First-principles data

According to DFT-HSE06, VTi₂O₅ (C2/c, no. 15) has a magnitude of the largest V magnetic moment within atomic spheres of 2.05 μB.